Compound, System, Method, Remark, Result
"HCOO* on F-precovered Rh(111), 9.9 F nm⁻²", 1.01 nm² of surface per periodic cell, rev-vdW-DF2, this method missed its lab check on clean surfaces, E_f [H2O(g)/CH4(g)/H2(g) reference] 1.34 eV; ΔE_ads relative to the clean surface (positive = weaker adsorption) 0.21 eV
H adatom on Ir(211) precovered with 1.8 CH2CHCH2 per nm², 1.09 nm² of surface per periodic cell, optB88-vdW//rev-vdW-DF2, the same calculation in rev-vdW-DF2 missed its lab check on clean surfaces, "ΔE_form, H2(g) reference -0.71 eV; ΔE_ads relative to the clean surface (positive = weaker adsorption) 0.00 eV"